Calculated properties

(001) Ruddlesden-Popper Ba2PbO4 surface, film thickness 6.7 Å by PBE => mean NN distance 2.385 angstrom, vertical distance between the film's topmost and bottommost nuclei 4.318 angstrom, shortest interatomic contact 2.159 angstrom